Simulation summary

cubic AlAs (space group F-43m, #216), As primary knock-on atom (PKA), PKA coordinated by 4 Al, 144-atom supercell, 0 K, recoil direction [1 0.08 0.09], 55° from the direction to a bonded neighbor, impact parameter 1.5 Å with the Al atom 4.5 Å ahead, single trajectory, PKA energy 14.3 eV
functional: r2SCAN molecular dynamics
PKA kinetic energy at t = 60.81 fs: 3.60 eV
PKA kinetic energy at t = 92.33 fs: 0.79 eV
PKA kinetic energy at t = 136.15 fs: 0.30 eV
PKA kinetic energy at t = 204.33 fs: 0.10 eV
PKA kinetic energy at t = 301.72 fs: 0.13 eV